{"formula": "non-crystalline InGaZnO₄", "case": "O atom (bonded to 1 Ga and 2 Zn; 3.56 Å from the defect) at an O vacancy (charge +2; the missing O was bonded to 2 In and 1 Zn; nearest metals In at 2.0 Å, In at 2.1 Å, Zn at 2.8 Å, Zn at 3.5 Å and Ga at 3.6 Å)", "xc": "HSE06 on r2SCAN geometries", "remark": "such values missed their lab check; a learned potential made the glass; includes a lasting rearrangement of the glass", "¹⁷O NMR quadrupolar coupling parameter C_Q [MHz]": -3.80}
{"formula": "amorphous 5:1:3 indium-gallium-zinc oxide", "case": "O atom (bonded to 1 Ga and 3 Zn; 3.28 Å from the defect) at an O vacancy (charge 0; the missing O was bonded to 1 Ga and 2 Zn; nearest metals Ga at 1.6 Å, Zn at 1.7 Å, Zn at 1.8 Å, In at 3.0 Å and Ga at 3.4 Å)", "xc": "LAK on r2SCAN geometries", "remark": "such values missed their lab check; a learned potential made the glass", "¹⁷O NMR quadrupolar coupling parameter C_Q [MHz]": -1.54}
{"formula": "amorphous 2:2:1 indium-gallium-zinc oxide", "case": "O atom (bonded to 1 In and 2 Ga; 2.77 Å from the defect) at interstitial H (charge -1; as H on metal; nearest metals In at 1.9 Å, In at 1.9 Å, Zn at 3.0 Å, Ga at 3.3 Å and In at 3.4 Å)", "xc": "HSE06 on r2SCAN geometries", "remark": "such values missed their lab check; a learned potential made the glass; usually not the lowest form at this charge", "¹⁷O NMR quadrupolar coupling parameter C_Q [MHz]": 5.40}
{"formula": "non-crystalline In₂O₃", "case": "O atom (bonded to 4 In; 3.63 Å from the defect) at an O vacancy (charge +2; the missing O was bonded to 4 In; nearest metals In at 2.1 Å, In at 2.2 Å, In at 2.3 Å, In at 2.7 Å and In at 3.5 Å)", "xc": "LAK on r2SCAN geometries", "remark": "such values missed their lab check; a learned potential made the glass; the structure isn't a minimum in HSE06; includes a lasting rearrangement of the glass", "¹⁷O NMR quadrupolar coupling parameter C_Q [MHz]": 2.89}
{"formula": "amorphous 10:1:1 indium-gallium-zinc oxide", "case": "O atom (bonded to 3 In; 2.68 Å from the defect) at an O vacancy holding two H (charge 0; as two H on metals; the missing O was bonded to 4 In; nearest metals In at 2.1 Å, In at 2.2 Å, In at 2.3 Å, In at 2.3 Å and In at 3.4 Å)", "xc": "LAK on r2SCAN geometries", "remark": "such values missed their lab check; a learned potential made the glass; the sign means little, as η is near 1", "¹⁷O NMR quadrupolar coupling parameter C_Q [MHz]": -4.19}
{"formula": "amorphous 1:2:1 indium-gallium-zinc oxide", "case": "O atom (bonded to 1 In, 2 Ga and 1 Zn; 2.55 Å from the defect) at an O vacancy holding two H (charge 0; as two H on metals; the missing O was bonded to 3 In; nearest metals In at 2.1 Å, In at 2.1 Å, In at 2.1 Å, Ga at 3.2 Å and Zn at 3.7 Å)", "xc": "LAK on r2SCAN geometries", "remark": "such values missed their lab check; a learned potential made the glass; the sign means little, as η is near 1", "¹⁷O NMR quadrupolar coupling parameter C_Q [MHz]": -2.75}
{"formula": "amorphous indium-zinc oxide (1:3 In:Zn)", "case": "O atom (bonded to 2 In and 2 Zn; 2.75 Å from the defect) at an O vacancy holding one H (charge -1; as H on metal; the missing O was bonded to 3 In and 1 Zn; nearest metals In at 1.7 Å, Zn at 2.0 Å, Zn at 2.2 Å, Zn at 2.7 Å and Zn at 3.0 Å)", "xc": "LAK on r2SCAN geometries", "remark": "such values missed their lab check; a learned potential made the glass; it may ionize in a larger cell; metals trap two of the electrons, and in HSE06 such forms are almost never as stable as charge +1; the sign means little, as η is near 1", "¹⁷O NMR quadrupolar coupling parameter C_Q [MHz]": 1.76}
{"formula": "amorphous 2:1:1 indium-gallium-zinc oxide", "case": "O atom (bonded to 1 In, 1 Ga and 2 Zn; 3.88 Å from the defect) at an O vacancy (charge 0; the missing O was bonded to 4 In; nearest metals In at 1.9 Å, In at 2.2 Å, In at 2.6 Å, In at 2.7 Å and Zn at 3.2 Å)", "xc": "LAK on r2SCAN geometries", "remark": "such values missed their lab check; a learned potential made the glass; the sign means little, as η is near 1", "¹⁷O NMR quadrupolar coupling parameter C_Q [MHz]": -2.84}
{"formula": "amorphous gallium-zinc oxide (1:1 Ga:Zn)", "case": "O atom (neighbours Ga at 1.83 Å (which has 4 O), Zn at 1.94 Å (4 O), Zn at 2.02 Å (4 O); 3.4 Å from the defect) at an O vacancy (charge 0; the missing O was bonded to 1 Ga and 3 Zn; nearest metals Ga at 1.6 Å, Zn at 1.8 Å, Zn at 2.5 Å, Zn at 2.7 Å and Ga at 3.6 Å)", "xc": "r2SCAN", "remark": "such values missed their lab check; a learned potential made the glass", "¹⁷O NMR quadrupolar coupling parameter C_Q [MHz]": 3.74, "EFG asymmetry parameter η": 0.57}
{"formula": "amorphous indium-zinc oxide (1:5 In:Zn)", "case": "O atom (bonded to 1 In and 3 Zn; 3.28 Å from the defect) at an O vacancy holding one H (charge -1; as H on metal; the missing O was bonded to 4 Zn; nearest metals Zn at 1.8 Å, Zn at 1.9 Å, Zn at 2.2 Å, Zn at 2.8 Å and Zn at 3.4 Å)", "xc": "LAK on r2SCAN geometries", "remark": "such values missed their lab check; a learned potential made the glass; it may ionize in a larger cell; metals trap two of the electrons, and in HSE06 such forms are almost never as stable as charge +1", "¹⁷O NMR quadrupolar coupling parameter C_Q [MHz]": 5.23}
{"formula": "non-crystalline Ga₂O₃", "case": "O atom (bonded to 3 Ga; to 4 Ga without the defect; 3.00 Å from the defect) at an O vacancy (charge 0; the missing O was bonded to 3 Ga; nearest metals Ga at 1.6 Å, Ga at 1.6 Å, Ga at 3.0 Å, Ga at 3.1 Å and Ga at 3.8 Å)", "xc": "HSE06 on r2SCAN geometries", "remark": "such values missed their lab check; a learned potential made the glass", "¹⁷O NMR quadrupolar coupling parameter C_Q [MHz]": 5.37}
{"formula": "amorphous In-Zn oxide (In:Zn = 1:2)", "case": "O atom (neighbours Zn at 2.04 Å (which has 4 O), Zn at 2.08 Å (4 O), In at 2.19 Å (4 O), In at 2.20 Å (6 O); 2.49 Å from the defect) at an O vacancy (charge +2; the missing O was bonded to 4 In; nearest metals In at 2.4 Å, In at 2.4 Å, In at 2.5 Å, In at 2.7 Å and Zn at 3.0 Å)", "xc": "LAK on r2SCAN geometries", "remark": "such values missed their lab check; a learned potential made the glass; the structure isn't a minimum in HSE06", "¹⁷O NMR quadrupolar coupling parameter C_Q [MHz]": 4.96, "EFG asymmetry parameter η": 0.45}
{"formula": "amorphous 1:3:6 indium-gallium-zinc oxide", "case": "O atom (bonded to 1 Ga and 2 Zn; 3.09 Å from the defect) at interstitial H (charge +1; as a hydroxyl; nearest metals Zn at 2.4 Å, Ga at 2.5 Å, Zn at 2.6 Å, Zn at 2.8 Å and Zn at 2.9 Å)", "xc": "HSE06 on r2SCAN geometries", "remark": "such values missed their lab check; a learned potential made the glass", "¹⁷O NMR quadrupolar coupling parameter C_Q [MHz]": 4.02}
{"formula": "amorphous In-Ga-Zn oxide (In:Ga:Zn = 3:1:1)", "case": "O atom (bonded to 1 In and 2 Ga at 1.83 to 2.07 Å), defect-free, quenched sample 3", "xc": "r2SCAN", "remark": "such values missed their lab check; a learned potential made the glass", "¹⁷O NMR quadrupolar coupling parameter C_Q [MHz]": 4.72, "EFG asymmetry parameter η": 0.33}
{"formula": "amorphous indium-gallium oxide (2:1 In:Ga)", "case": "O atom (bonded to 3 In and 1 Ga at 1.96 to 2.39 Å), sample 1, generated by quenching, no defect introduced", "xc": "LAK on r2SCAN geometries", "remark": "such values missed their lab check; a learned potential made the glass", "¹⁷O NMR quadrupolar coupling parameter C_Q [MHz]": 3.81}
{"formula": "amorphous indium-gallium oxide (3:1 In:Ga)", "case": "O atom (bonded to 4 In at 2.13 to 2.31 Å), sample 3, generated by quenching, no defect introduced", "xc": "LAK on r2SCAN geometries", "remark": "such values missed their lab check; a learned potential made the glass", "¹⁷O NMR quadrupolar coupling parameter C_Q [MHz]": 2.55}
{"formula": "amorphous 4:2:3 indium-gallium-zinc oxide", "case": "O atom (bonded to 3 In and 1 Zn; 3.92 Å from the defect) at interstitial H (charge +1; as a hydroxyl; nearest metals Ga at 2.5 Å, In at 2.5 Å, In at 2.6 Å, Ga at 2.7 Å and In at 2.8 Å)", "xc": "HSE06 on r2SCAN geometries", "remark": "such values missed their lab check; a learned potential made the glass", "¹⁷O NMR quadrupolar coupling parameter C_Q [MHz]": 2.12}
{"formula": "amorphous 3:2:1 indium-gallium-zinc oxide", "case": "O atom (bonded to 3 In and 1 Ga; 2.58 Å from the defect) (the lower in coupling of 2 such) at an O vacancy holding one H (charge +1; as H on metal; the missing O was bonded to 2 In and 2 Ga; nearest metals Ga at 2.1 Å, In at 2.2 Å, In at 2.2 Å, Ga at 2.4 Å and In at 3.5 Å)", "xc": "LAK on r2SCAN geometries", "remark": "such values missed their lab check; a learned potential made the glass", "¹⁷O NMR quadrupolar coupling parameter C_Q [MHz]": -2.94}
{"formula": "amorphous 5:1:6 indium-gallium-zinc oxide", "case": "O atom (bonded to 1 In, 2 Ga and 1 Zn at 1.90 to 2.19 Å), sample 1, generated by quenching, no defect introduced", "xc": "r2SCAN with semicore states", "remark": "such values missed their lab check; a learned potential made the glass", "¹⁷O NMR quadrupolar coupling parameter C_Q [MHz]": 2.68}
{"formula": "amorphous 1:1:2 indium-gallium-zinc oxide", "case": "O atom (bonded to 1 In and 3 Zn at 1.90 to 2.22 Å), sample 4, generated by quenching, no defect introduced", "xc": "r2SCAN with semicore states", "remark": "such values missed their lab check; a learned potential made the glass", "¹⁷O NMR quadrupolar coupling parameter C_Q [MHz]": 4.37}
{"formula": "amorphous 1:3:2 indium-gallium-zinc oxide", "case": "O atom (bonded to 1 In, 1 Ga and 1 Zn; 2.45 Å from the defect) at interstitial H (charge -1; as H on metal; nearest metals Zn at 1.6 Å, In at 2.1 Å, Ga at 2.4 Å, Ga at 3.1 Å and Ga at 3.2 Å)", "xc": "HSE06 on r2SCAN geometries", "remark": "such values missed their lab check; a learned potential made the glass; usually not the lowest form at this charge; includes a lasting rearrangement of the glass", "¹⁷O NMR quadrupolar coupling parameter C_Q [MHz]": 5.90}
{"formula": "amorphous indium-gallium oxide (1:5 In:Ga)", "case": "O atom (bonded to 1 In and 2 Ga; 3.80 Å from the defect) at an O vacancy holding one H (charge -1; as H on metal; the missing O was bonded to 1 In and 3 Ga; nearest metals Ga at 1.5 Å, Ga at 2.1 Å, Ga at 2.1 Å, In at 2.3 Å and In at 3.5 Å)", "xc": "HSE06 on r2SCAN geometries", "remark": "such values missed their lab check; a learned potential made the glass; metals trap two of the electrons, and in HSE06 such forms are almost never as stable as charge +1", "¹⁷O NMR quadrupolar coupling parameter C_Q [MHz]": 5.95}
{"formula": "amorphous indium-zinc oxide (1:1 In:Zn)", "case": "O atom (bonded to 4 In; 2.72 Å from the defect) at an O vacancy (charge +2; the missing O was bonded to 4 In; nearest metals In at 2.1 Å, In at 2.3 Å, In at 2.3 Å, In at 2.6 Å and Zn at 3.0 Å)", "xc": "HSE06 on r2SCAN geometries", "remark": "such values missed their lab check; a learned potential made the glass", "¹⁷O NMR quadrupolar coupling parameter C_Q [MHz]": 2.21}
{"formula": "amorphous Ga-Zn oxide (Ga:Zn = 1:5)", "case": "O atom (bonded to 4 Zn; 3.98 Å from the defect) at an O vacancy (charge +2; the missing O was bonded to 1 Ga and 3 Zn; nearest metals Zn at 2.3 Å, Zn at 2.4 Å, Ga at 2.7 Å, Zn at 2.7 Å and Zn at 3.2 Å)", "xc": "r2SCAN", "remark": "such values missed their lab check; a learned potential made the glass; the sign means little, as η is near 1", "¹⁷O NMR quadrupolar coupling parameter C_Q [MHz]": 1.53, "EFG asymmetry parameter η": 0.98}
{"formula": "amorphous indium-gallium oxide (1:1 In:Ga)", "case": "O atom (bonded to 2 In and 1 Ga; 2.53 Å from the defect) at interstitial H (charge -1; as H on metal; nearest metals Ga at 1.8 Å, In at 2.0 Å, In at 2.7 Å, In at 3.1 Å and In at 3.4 Å)", "xc": "LAK on r2SCAN geometries", "remark": "such values missed their lab check; a learned potential made the glass; usually not the lowest form at this charge; includes a lasting rearrangement of the glass", "¹⁷O NMR quadrupolar coupling parameter C_Q [MHz]": 4.63}
{"formula": "amorphous 1:4:1 indium-gallium-zinc oxide", "case": "O atom (bonded to 3 Ga; 4.00 Å from the defect) at interstitial H (charge +1; as a hydroxyl; nearest metals In at 2.5 Å, In at 2.7 Å, Ga at 3.0 Å, In at 3.2 Å and In at 3.3 Å)", "xc": "HSE06 on r2SCAN geometries", "remark": "such values missed their lab check; a learned potential made the glass", "¹⁷O NMR quadrupolar coupling parameter C_Q [MHz]": 5.74}
{"formula": "amorphous indium-zinc oxide (2:1 In:Zn)", "case": "O atom (bonded to 4 In at 2.13 to 2.26 Å), sample 2, generated by quenching, no defect introduced", "xc": "HSE06 on r2SCAN geometries", "remark": "such values missed their lab check; a learned potential made the glass", "¹⁷O NMR quadrupolar coupling parameter C_Q [MHz]": 4.34}